[r²SCAN] MgLaAu2Zn2 in P-3m1, (10-10) surface, 11.6 Å film: average nearest-neighbour interatomic distance = 2.724 Å, vertical distance between the film's topmost and bottommost nuclei = 10.41 Å, separation of the closest pair of atoms = 2.517 Å
[LDA] cuprite Cu2O, rhenium atom occupying a copper lattice site, 1 out of 16 (remark: doubtful: it includes the strain energy of another functional's geometry): substitution energy = 3.63 eV
[r²SCAN] UAg2Tl2Se4 in C2/m, (010) surface, 4.2 Å film: magnetic moment = 0.22 Bohr magnetons per atom
[HSEsol] PtSnNb2S8 in Pm, No. 6, freestanding sheet, 1 layer thick: electronic density of states near the Fermi level (within about 0.2 eV) = 0.256 states/eV per atom
[r²SCAN] FeOs3In12 in Amm2, No. 38: theoretical density = 9.319 g cm⁻³, average nearest-neighbour interatomic distance = 2.651 Å, unit cell dimension a = 7.316 Å, unit-cell edge length b = 9.860 Å, c lattice constant = 9.902 Å, Os–neighbour distance averaged over the 9 closest atoms = 2.774 Å
[PBEsol] ordered Hf0.5Zr0.5Ni2 in F-43m, No. 216, neutral hafnium vacancy defect, 24 atoms per supercell: electronic density of states near the Fermi level (within about 0.4 eV) = 0.840 states/eV per atom
[r²SCAN] Hf2MnIr in P4/mmm, No. 123: unit cell dimension a = 3.198 Å, c lattice constant = 6.405 Å
[r2SCAN+rVV10] ordered Sn0.5Ge0.5S0.5Se0.5 in P21/m, No. 11, freestanding sheet, 1 layer thick: E_vac − E_VBM = 4.94 eV
[LDA (VWN)] CrPdAg2 in P4/mmm: magnetic moment = 1.06 Bohr magnetons per atom
[LDA] Mo3Zn in Pm-3n, No. 223, cadmium atom occupying a zinc lattice site, 1 out of 8: electronic density of states near the Fermi level (within about 0.4 eV) = 0.701 states/eV per atom
[HSE06] Ta3Nb5N12 in Pm: calculated band gap Eg = 0.00 eV
[MACE-MPA-0 (machine-learned potential)] In4AsP3S4 in Cm, No. 8: Debye temperature ΘD from the average sound velocity = 258.3 K
[HISS] CrRh2Te4 (001) surface in C2/m, No. 12, 5.9 Å thick film: calculated band gap Eg = 0.00 eV
[LDA] ordered In0.5Ga0.5S in Cm, No. 8: calculated lowest direct bandgap = 1.776 eV
[LDA] monoclinic AlNbO4 (110) surface, 7.2 Å thick film: E_vac − E_VBM = 7.45 eV
[r²SCAN] BaMgRu2O8 in I-4, No. 82: magnetic moment = 0.17 Bohr magnetons per atom